DFT results

- Mg at the coincidence interface of Mo(110) with Ti(0001), one solute atom per 1.05 nm², matched at 15:14 surface cells, rotated by 0.4°, Ti strained by 1.4% and -0.6%: RPBE (remark: the same calculation in r2SCAN missed its lab check; an idealized interface, with no sites tried inside the Ti; the partner has distorted; a lower, rearranged form isn't counted; the host has moments that may be an artifact) change in Griffith work of interfacial separation per solute atom (Rice-Wang, negative if embrittling), solute on the titanium fracture surface -1.14 eV
- a free-standing (100) film of 6 cation layers cut from polar orthorhombic (Pca21) ZrO2, polar axis c, 1×2 cell, bare, doped with 1 Zn for Zr and 1 O vacancy per 51 Å² cell, dopants in the middle layers: PBEsol on r2SCAN+rVV10 geometries (remark: not checked against measurements; the doped film is only metastable; includes a rearrangement of a face) dissolution energy of wurtzite ZnO in the host, releasing monoclinic ZrO2 1.546 eV per Zn, size of the change in the vacuum-level discontinuity caused by doping 0.15 eV
- transition state of the gas-phase ligand exchange Co(acac)2 + SiH2I2 → Co(acac)I + SiH2IOC(CH3)(CHC(CH3)(O)), quartet path, step 2 of 2; acac: acetylacetonate: ωB97X-D3(BJ) r(Si–O) for the bond made in the reaction 1.82 Å, Mayer bond index of the Si-O bond that the reaction creates 0.66
- ZrN in Fm-3m, cleavage on the (110) plane, cut between atomic planes 1.62 Å apart, with Zr and N outermost on both sides: r2SCAN (remark: r2SCAN probably overstates the clean faces' magnetism) unrelaxed separation energy at an opening displacement of 1.4 Å 4.369 J m-2, unrelaxed separation energy at an opening displacement of 1.9 Å 5.153 J m-2, unrelaxed separation energy at an opening displacement of 2.6 Å 5.606 J m-2, unrelaxed separation energy at an opening displacement of 3.6 Å 5.867 J m-2, energy per unit area to pull the two halves far apart without relaxation 6.004 J m-2
- β-Si3N4 (0001) facet functionalized with NH2 at 6.0/nm² and NH at 6.0/nm², N atom (in a molecule with no bond to the surface; bonded to 2 C and Ti; accepting an H bond from N; one of 4 alike) of intact adsorbed Ti(NMe2)4, 0.67 nm⁻² coverage: HSE06 ΔSCF on r2SCAN+rVV10 geometries (remark: not checked against measurements) N 1s binding energy shift relative to N bonded to 2 C and Ti in gas-phase TDMAT -0.65 eV
- amorphous SiO2 slab with 2.1 –OSiMe3/nm² and 2.1 OH/nm² on its surface, Hf atom (bonded to 4 Br, and to 2 O of the surface) of intact adsorbed HfBr4, 0.69 nm⁻² coverage: PBEsol ΔSCF on r2SCAN+rVV10 geometries (remark: its lab check passed, but had no case like this; one small patch, and a learned potential made the glass; the surface is metastable, as it has a lower form; its calibration, in a metal, may not carry over; less sure for a transition metal in a compound) binding energy Eb of the hafnium 4f7/2 level with respect to the vacuum level of the surface without adsorbates (calibrated to one measured line) 21.53 eV
- NiSi2 in Fm-3m, fluorite-type structure, in shear on (111) along [11-2], other stresses relaxed: r2SCAN normal strain εn across the shear plane at γ = 21% 1.2 %, normal strain εn across the shear plane at γ = 23.8% 1.4 %, normal strain εn across the shear plane at γ = 24.5% 1.4 %, normal strain εn across the shear plane at γ = 25.4% 1.4 %, normal strain εn across the shear plane at γ = 26.2% 1.5 %, normal strain εn across the shear plane at γ = 28% 2.1 %
- amorphous multicomponent oxide with In, Ga and Zn cations in a mole ratio of 1:2:1, O atom (bonded to 1 In and 2 Ga; 3.32 Å from the defect) at interstitial H (charge -1; as a hydroxyl; nearest metals In at 2.6 Å, In at 2.6 Å, Ga at 2.7 Å, Ga at 2.8 Å and Ga at 3.0 Å): LAK on r2SCAN geometries (remark: such values missed their lab check; a learned potential made the glass; metals trap two of the electrons, and in HSE06 such forms are almost never as stable as charge +1; includes a lasting rearrangement of the glass) oxygen-17 quadrupolar coupling C_Q 4.69 MHz